Computed values

| Compound | Case | Functional | Remark | Result |
|---|---|---|---|---|
| solid Ta(NEt2)5 | molecular crystal, space group P1, 3 formula units per primitive cell, hypothetical packing copied from the Nb analogue | r²SCAN-D4//rev-vdW-DF2 | the same calculation in rev-vdW-DF2 missed its lab check on differences between like compounds | magnitude of the static lattice energy (vibrations neglected) 120.1 kJ/mol; Δ_subH at 298 K (approximated by static Δ_subE − 2RT) 115.2 kJ/mol; D4 dispersion correction to the static sublimation energy 85.6 kJ/mol |
| solid Cd(C11H22N2PSSe)2 (C11H22N2PSSe has SMILES CC(C)P(=S)(N=C([Se-])N1CCCC1)C(C)C) | disordered molecular crystal modeled as ordered, space group P1̄, 2 formula units in the primitive cell | r²SCAN+rVV10//rev-vdW-DF2 | the same calculation in rev-vdW-DF2 missed its lab check on differences between like compounds | magnitude of the static lattice energy (vibrations neglected) 235.1 kJ/mol; Δ_subH at 298 K (approximated by static Δ_subE − 2RT) 230.1 kJ/mol |
| solid Yb(bipy)(S2CNEt2)3 | P21/c phase, molecular solid, 4 formula units in each primitive cell | r²SCAN+rVV10//rev-vdW-DF2 | the same calculation in rev-vdW-DF2 missed its lab check on differences between like compounds | magnitude of the static lattice energy (vibrations neglected) 272.3 kJ/mol; Δ_subH at 298 K (approximated by static Δ_subE − 2RT) 267.3 kJ/mol |
| sublimation Zn2(C5Me5)2(s) → Zn2(C5Me5)2(g) | P1̄ phase, molecular solid, 2 formula units in each primitive cell | PBE0-D4//rev-vdW-DF2 | the same calculation in rev-vdW-DF2 missed its lab check on differences between like compounds | magnitude of the static lattice energy (vibrations neglected) 115.5 kJ/mol; enthalpy change on sublimation at 298 K 112.0 kJ/mol; D4 dispersion correction to the static sublimation energy 146.4 kJ/mol |
| solid Cu(C10H11O2)2 (C10H11O2 has SMILES CC(C)c1cccc([O-])c(=O)c1) | P21/c phase, molecular solid, 2 formula units in each primitive cell | r²SCAN+rVV10//rev-vdW-DF2 | the same calculation in rev-vdW-DF2 missed its lab check on differences between like compounds | magnitude of the static lattice energy (vibrations neglected) 186.9 kJ/mol; Δ_subH at 298 K (approximated by static Δ_subE − 2RT) 181.9 kJ/mol |
| solid Nb(C9H20N3)(NMe2)4 (C9H20N3 has SMILES CCN=C([N-]C(C)(C)C)N(C)C) | hypothetical molecular crystal, P21/c, primitive cell containing 4 f.u., structure prototype: the Ta analog | PBE0-D4//rev-vdW-DF2 | the same calculation in rev-vdW-DF2 missed its lab check on differences between like compounds | magnitude of the static lattice energy (vibrations neglected) 98.6 kJ/mol; enthalpy change on sublimation at 298 K 96.0 kJ/mol; D4 dispersion correction to the static sublimation energy 116.7 kJ/mol |
| solid Zr(NO3)4 | molecular crystal, space group P21/c, 4 formula units per primitive cell, hypothetical packing copied from the Ti analogue | rev-vdW-DF2 | this method missed its lab check on differences between like compounds; this functional's sublimation energies depend on the pseudopotentials | magnitude of the static lattice energy (vibrations neglected) 83.4 kJ/mol; enthalpy change on sublimation at 298 K 78.0 kJ/mol; static sublimation energy without molecular relaxation 86.6 kJ/mol; energy change upon gas-phase geometry optimization of a molecule extracted from the crystal -3.2 kJ/mol |
| the sublimation Ga2(C7H17N2O)2(Me)4(s) → Ga2(C7H17N2O)2(Me)4(g) (C7H17N2O has SMILES CN(C)CC([O-])CN(C)C) | molecular crystal, space group P-1, 1 formula unit per primitive cell, hypothetical packing copied from the In analogue, an ordered model of a disordered crystal | PBE0-D4//rev-vdW-DF2 | the same calculation in rev-vdW-DF2 missed its lab check on differences between like compounds | magnitude of the static lattice energy (vibrations neglected) 117.4 kJ/mol; Δ_subH at 298 K (approximated by static Δ_subE − 2RT) 112.5 kJ/mol; D4 dispersion correction to the static sublimation energy 140.6 kJ/mol |
| the sublimation 1/8 Li8(OtBu)8(s) → LiC4H9O(g) | molecular crystal, space group I-4, 1 formula unit per primitive cell | PBE0-D4//rev-vdW-DF2 | the same calculation in rev-vdW-DF2 missed its lab check on differences between like compounds; the crystal's structure is less sure, from a coarse mesh | magnitude of the static lattice energy (vibrations neglected) 213.4 kJ/mol; enthalpy change on sublimation at 298 K 208.5 kJ/mol |
| the sublimation 1/2 Cu2(iPr-amd)2(s) → CuC8H17N2(g) | molecular crystal, space group C2/c, 4 formula units per primitive cell | rev-vdW-DF2 | this method missed its lab check on differences between like compounds; this functional's sublimation energies depend on the pseudopotentials | magnitude of the static lattice energy (vibrations neglected) 285.5 kJ/mol; enthalpy change on sublimation at 298 K 277.7 kJ/mol |
| sublimation Al2(C7H13N2)2(Me)4(s) → Al2(C7H13N2)2(Me)4(g) (C7H13N2 has SMILES CC(C)[N-]C1=NCCC1) | P21/c phase, molecular solid, 2 formula units in each primitive cell | r²SCAN+rVV10//rev-vdW-DF2 | the same calculation in rev-vdW-DF2 missed its lab check on differences between like compounds | magnitude of the static lattice energy (vibrations neglected) 151.3 kJ/mol; enthalpy change on sublimation at 298 K 146.2 kJ/mol |
| solid Mo(C10H9)(allyl)(CO)2 (C10H9 has SMILES Cc1cc2cccc[c-]2c1) | P21/c phase, molecular solid, 4 formula units in each primitive cell | rev-vdW-DF2 | this method missed its lab check on differences between like compounds; this functional's sublimation energies depend on the pseudopotentials | magnitude of the static lattice energy (vibrations neglected) 111.9 kJ/mol; Δ_subH at 298 K (approximated by static Δ_subE − 2RT) 106.9 kJ/mol; static sublimation energy without molecular relaxation 115.6 kJ/mol; energy change upon gas-phase geometry optimization of a molecule extracted from the crystal -3.7 kJ/mol |
| the sublimation 1/2 Y2(C4H14NSi2)6(s) → YC12H42N3Si6(g) (C4H14NSi2 has SMILES C[SiH](C)[N-][SiH](C)C) | molecular crystal, space group P-1, 2 formula units per primitive cell | PBE0-D4//rev-vdW-DF2 | the same calculation in rev-vdW-DF2 missed its lab check on differences between like compounds | magnitude of the static lattice energy (vibrations neglected) 160.5 kJ/mol; enthalpy change on sublimation at 298 K 153.1 kJ/mol |
| solid Zn(C14H24N)(C5Me5) (C14H24N has SMILES Cc1c(C)c(C)[c-](CCCN(C)C)c1C) | P21/c phase, molecular solid, 4 formula units in each primitive cell | r²SCAN-D4//rev-vdW-DF2 | the same calculation in rev-vdW-DF2 missed its lab check on differences between like compounds | magnitude of the static lattice energy (vibrations neglected) 128.3 kJ/mol; Δ_subH at 298 K (approximated by static Δ_subE − 2RT) 123.3 kJ/mol; D4 dispersion correction to the static sublimation energy 85.7 kJ/mol |
| sublimation 1/2 Ga2(mmp)2(Me)4(s) → GaC7H17O2(g) | hypothetical molecular crystal, P21/c, primitive cell containing 2 f.u., structure prototype: the In analog | rev-vdW-DF2 | this method missed its lab check on differences between like compounds; this functional's sublimation energies depend on the pseudopotentials | magnitude of the static lattice energy (vibrations neglected) 125.5 kJ/mol; enthalpy change on sublimation at 298 K 119.2 kJ/mol |
| the sublimation 1/2 Ga2(C7H10F6NO2)2(Me)4(s) → GaC9F6H16NO2(g) (C7H10F6NO2 has SMILES COCCNCC([O-])(C(F)(F)F)C(F)(F)F) | molecular crystal, space group P21/c, 2 formula units per primitive cell, hypothetical packing copied from the In analogue | r²SCAN+rVV10//rev-vdW-DF2 | the same calculation in rev-vdW-DF2 missed its lab check on differences between like compounds; the molecule's bonds changed as the crystal relaxed, so its structure may be wrong; the molecule's bonding changes as it leaves the crystal | magnitude of the static lattice energy (vibrations neglected) 124.4 kJ/mol; Δ_subH at 298 K (approximated by static Δ_subE − 2RT) 119.5 kJ/mol |
| solid Ti(C5H4Me)2Cl2 | molecular crystal, space group Pnma, 4 formula units per primitive cell, hypothetical packing copied from the Hf analogue | rev-vdW-DF2 | this method missed its lab check on differences between like compounds; this functional's sublimation energies depend on the pseudopotentials | magnitude of the static lattice energy (vibrations neglected) 126.0 kJ/mol; Δ_subH at 298 K (approximated by static Δ_subE − 2RT) 121.0 kJ/mol; static sublimation energy without molecular relaxation 129.8 kJ/mol; energy change upon gas-phase geometry optimization of a molecule extracted from the crystal -3.9 kJ/mol |
| sublimation 1/2 Zn2(C14H25N2Si)2(Me)2(s) → ZnC15H28N2Si(g) (C14H25N2Si has SMILES CC(C)C(C)(C)[Si](C)(C)[N-]Cc1ccccn1) | P21/c phase, molecular solid, 2 formula units in each primitive cell | rev-vdW-DF2 | this method missed its lab check on differences between like compounds; this functional's sublimation energies depend on the pseudopotentials | magnitude of the static lattice energy (vibrations neglected) 143.1 kJ/mol; Δ_subH at 298 K (approximated by static Δ_subE − 2RT) 138.1 kJ/mol |
| sublimation In2(C6H12NO)2(Me)4(s) → In2(C6H12NO)2(Me)4(g) (C6H12NO has SMILES CC([O-])=NC(C)(C)C) | molecular crystal, space group P-1, hypothetical packing copied from the Al analogue | PBE0-D4//rev-vdW-DF2 | the same calculation in rev-vdW-DF2 missed its lab check on differences between like compounds | magnitude of the static lattice energy (vibrations neglected) 109.6 kJ/mol; enthalpy change on sublimation at 298 K 102.6 kJ/mol; D4 dispersion correction to the static sublimation energy 127.3 kJ/mol |
| solid Zn(tmeda)(C3H9SSi)2 (C3H9SSi has SMILES C[Si](C)(C)[S-]) | disordered molecular crystal modeled as ordered, space group C2/c, 6 formula units in the primitive cell | PBE0-D4//rev-vdW-DF2 | the same calculation in rev-vdW-DF2 missed its lab check on differences between like compounds | magnitude of the static lattice energy (vibrations neglected) 124.3 kJ/mol; Δ_subH at 298 K (approximated by static Δ_subE − 2RT) 119.3 kJ/mol; D4 dispersion correction to the static sublimation energy 122.6 kJ/mol |
| the sublimation Cu3(C5ClF6N2)3(s) → Cu3(C5ClF6N2)3(g) (C5ClF6N2 has SMILES FC(F)(F)c1n[n-]c(C(F)(F)F)c1Cl) | molecular crystal, space group P-1, 2 formula units per primitive cell, an ordered model of a disordered crystal | r²SCAN-D4//rev-vdW-DF2 | the same calculation in rev-vdW-DF2 missed its lab check on differences between like compounds | magnitude of the static lattice energy (vibrations neglected) 177.6 kJ/mol; Δ_subH at 298 K (approximated by static Δ_subE − 2RT) 172.6 kJ/mol; D4 dispersion correction to the static sublimation energy 111.9 kJ/mol |
| sublimation In2(OtBu)6(s) → In2(OtBu)6(g) | molecular crystal, space group P-1, 1 formula unit per primitive cell, an ordered model of a disordered crystal | r²SCAN+rVV10//rev-vdW-DF2 | the same calculation in rev-vdW-DF2 missed its lab check on differences between like compounds | magnitude of the static lattice energy (vibrations neglected) 150.7 kJ/mol; enthalpy change on sublimation at 298 K 147.2 kJ/mol |
| the sublimation Zn2(C10H24N3O)2(Me)2(s) → Zn2(C10H24N3O)2(Me)2(g) (C10H24N3O has SMILES CN(C)CC([O-])(CN(C)C)CN(C)C) | molecular crystal, space group P21/c, 2 formula units per primitive cell | PBE0-D4//rev-vdW-DF2 | the same calculation in rev-vdW-DF2 missed its lab check on differences between like compounds | magnitude of the static lattice energy (vibrations neglected) 132.6 kJ/mol; enthalpy change on sublimation at 298 K 129.8 kJ/mol; D4 dispersion correction to the static sublimation energy 157.1 kJ/mol |
| solid Ga(tBu-dad)I2 | molecular crystal, space group P21, 2 formula units per primitive cell | r²SCAN-D4//rev-vdW-DF2 | the same calculation in rev-vdW-DF2 missed its lab check on differences between like compounds | magnitude of the static lattice energy (vibrations neglected) 94.7 kJ/mol; Δ_subH at 298 K (approximated by static Δ_subE − 2RT) 89.8 kJ/mol; D4 dispersion correction to the static sublimation energy 60.4 kJ/mol |
| solid Cr(C8H10)(CO)3 (C8H10 has SMILES Cc1cccc(C)c1) | molecular crystal, space group P21/m, 2 formula units per primitive cell | r²SCAN+rVV10//rev-vdW-DF2 | the same calculation in rev-vdW-DF2 missed its lab check on differences between like compounds | magnitude of the static lattice energy (vibrations neglected) 112.5 kJ/mol; enthalpy change on sublimation at 298 K 106.5 kJ/mol |
| solid Ru(C5H4I)(C5H5) (C5H4I has SMILES Ic1cc[cH-]c1) | molecular crystal, space group Pc, 4 formula units per primitive cell, hypothetical packing copied from the Fe analogue | r²SCAN-D4//rev-vdW-DF2 | the same calculation in rev-vdW-DF2 missed its lab check on differences between like compounds | magnitude of the static lattice energy (vibrations neglected) 87.2 kJ/mol; Δ_subH at 298 K (approximated by static Δ_subE − 2RT) 82.2 kJ/mol; D4 dispersion correction to the static sublimation energy 54.6 kJ/mol |
| solid Ga(C17H32N3)(Me)2 (C17H32N3 has SMILES CCN(CC)C(=NC1CCCCC1)[N-]C1CCCCC1) | hypothetical molecular crystal, C2/c, primitive cell containing 2 f.u., structure prototype: the Al analog | r²SCAN+rVV10//rev-vdW-DF2 | the same calculation in rev-vdW-DF2 missed its lab check on differences between like compounds | magnitude of the static lattice energy (vibrations neglected) 141.1 kJ/mol; Δ_subH at 298 K (approximated by static Δ_subE − 2RT) 136.1 kJ/mol |
| solid Rh(nbd)(C5H5) | hypothetical molecular crystal built by substitution in the Co analogue's structure, C2/c, 8 f.u. in the primitive cell, crystallographic disorder replaced by an ordered arrangement | rev-vdW-DF2 | this method missed its lab check on differences between like compounds; this functional's sublimation energies depend on the pseudopotentials | magnitude of the static lattice energy (vibrations neglected) 93.0 kJ/mol; Δ_subH at 298 K (approximated by static Δ_subE − 2RT) 88.0 kJ/mol; static sublimation energy without molecular relaxation 93.6 kJ/mol; energy change upon gas-phase geometry optimization of a molecule extracted from the crystal -0.6 kJ/mol |
| solid Ru(C5Me5)2 | molecular crystal, space group Cmce, 2 formula units per primitive cell, hypothetical packing copied from the Fe analogue | rev-vdW-DF2 | this method missed its lab check on differences between like compounds; this functional's sublimation energies depend on the pseudopotentials | magnitude of the static lattice energy (vibrations neglected) 109.3 kJ/mol; enthalpy change on sublimation at 298 K 104.6 kJ/mol; static sublimation energy without molecular relaxation 114.9 kJ/mol; energy change upon gas-phase geometry optimization of a molecule extracted from the crystal -5.5 kJ/mol |
| solid Fe(C7H7O)2 (C7H7O has SMILES CC([O-])=C1C=CC=C1) | P21/c phase, molecular solid, 4 formula units in each primitive cell | r²SCAN-D4//rev-vdW-DF2 | the same calculation in rev-vdW-DF2 missed its lab check on differences between like compounds | magnitude of the static lattice energy (vibrations neglected) 122.8 kJ/mol; enthalpy change on sublimation at 298 K 116.2 kJ/mol; D4 dispersion correction to the static sublimation energy 63.6 kJ/mol |
| sublimation 1/2 Ti2(OiPr)6Cl2(s) → TiC9ClH21O3(g) | molecular crystal, P43212, Z = 4 (primitive cell) | r²SCAN+rVV10//rev-vdW-DF2 | the same calculation in rev-vdW-DF2 missed its lab check on differences between like compounds | magnitude of the static lattice energy (vibrations neglected) 124.4 kJ/mol; enthalpy change on sublimation at 298 K 119.9 kJ/mol |
| solid Al(hmds)(C7H13N)H2 (C7H13N has SMILES C1CN2CCC1CC2) | hypothetical molecular crystal, P21/c, primitive cell containing 4 f.u., structure prototype: the Ga analog | rev-vdW-DF2 | this method missed its lab check on differences between like compounds; this functional's sublimation energies depend on the pseudopotentials | magnitude of the static lattice energy (vibrations neglected) 132.6 kJ/mol; Δ_subH at 298 K (approximated by static Δ_subE − 2RT) 127.6 kJ/mol; static sublimation energy without molecular relaxation 138.3 kJ/mol; energy change upon gas-phase geometry optimization of a molecule extracted from the crystal -5.7 kJ/mol |